bare TiN(100), reaction [C8H17O3P]H* + Ru(EtCp)2 → [C8H17O3P]Ru(EtCp)* + EtCpH (Ru(EtCp)2 = bis(ethylcyclopentadienyl)ruthenium) at a full inhibitor layer of octylphosphonic acid (bound by OctPO3H2 → PC8H18O3* + ½ H2; 5.0 per nm²), less one molecule per cell,, 1.78 nm² cell, gas at 10 Pa | transition-state theory on optB88-vdW//r2SCAN+rVV10 (remark: not checked against measurements; a lower path may exist; from a constrained structure, not a true saddle; its electronic state is in doubt; the final products' energy is unknown; with estimated vibrations) | log10(r_net / s⁻¹) per site at 150 °C, competing reactions neglected: -80.8 | log10(r_net / s⁻¹) per site at 250 °C, competing reactions neglected: -65.5 | log10(r_net / s⁻¹) per site at 350 °C, competing reactions neglected: -55.1
amorphous SiO2 with 4.1 OH/nm², reaction O-[C5H10F3Si]* + HfCl4 → O-HfCl3* + [C5H10F3Si]Cl at a full inhibitor layer of (dimethylamino)dimethyl(3,3,3-trifluoropropyl)silane (bound by SiMe2(C2H4CF3)(NMe2) + H* → SiC5H10F3* + C2H7N; 2.1 per nm²), less one molecule per cell,, 1.45 nm² cell, gas at 10 Pa | transition-state theory on rev-vdW-DF2//r2SCAN+rVV10 (remark: not checked against measurements; one patch of a glass that a learned potential made; the slab has a lower form; with estimated vibrations) | log10(r_net / s⁻¹) per site at 150 °C, competing reactions neglected: -7.4 | log10(r_net / s⁻¹) per site at 250 °C, competing reactions neglected: -6.2 | log10(r_net / s⁻¹) per site at 350 °C, competing reactions neglected: -5.3
amorphous HfO2 with 6.7 OH/nm², reaction O-H* + SiH3Cl → O-SiH3* + HCl, 1.19 nm² cell, gas at 10 Pa | transition-state theory on r2SCAN+rVV10 (remark: this method missed its lab check on sticking probabilities; a lower path may exist; one patch of a glass that a learned potential made; other bonds change too) | log10(r_net / s⁻¹) per site at 150 °C, competing reactions neglected: -3.7 | log10(r_net / s⁻¹) per site at 250 °C, competing reactions neglected: -2.9 | log10(r_net / s⁻¹) per site at 350 °C, competing reactions neglected: -2.4 | log10(r_net / s⁻¹) per site at 450 °C, competing reactions neglected: -2.0
bare (0001) face of ruthenium, reaction Ru(acac)3 → Ru(acac)2* + acac* (Ru(acac)3 = tris(acetylacetonato)ruthenium), 1.57 nm² cell, gas at 10 Pa | transition-state theory on rev-vdW-DF2//r2SCAN+rVV10 (remark: this method missed its lab check on sticking probabilities; a higher saddle may lie on the way; crowded by its periodic images; the adsorbed molecule has a nearly broken bond; the product can fall back, so it assumes a further step that takes 1 s) | log10(r_net / s⁻¹) per site at 150 °C, competing reactions neglected: -1.1 | log10(r_net / s⁻¹) per site at 250 °C, competing reactions neglected: -0.7 | log10(r_net / s⁻¹) per site at 350 °C, competing reactions neglected: -0.5 | log10(r_net / s⁻¹) per site at 450 °C, competing reactions neglected: -0.4
bare (110) face of tungsten, reaction [C6H5N]H* + Hf(NMe2)4 → [C6H5N]Hf(NMe2)3* + HNMe2 (Hf(NMe2)4 = tetrakis(dimethylamido)hafnium) at a full inhibitor layer of aniline (bound by aniline → C6H6N* + ½ H2; 2.7 per nm²), less one molecule per cell,, 1.48 nm² cell, gas at 10 Pa | transition-state theory on optB88-vdW//r2SCAN+rVV10 (remark: not checked against measurements; its electronic state is in doubt; with estimated vibrations) | log10(r_net / s⁻¹) per site at 150 °C, competing reactions neglected: 1.1 | log10(r_net / s⁻¹) per site at 250 °C, competing reactions neglected: -0.4 | log10(r_net / s⁻¹) per site at 350 °C, competing reactions neglected: -1.4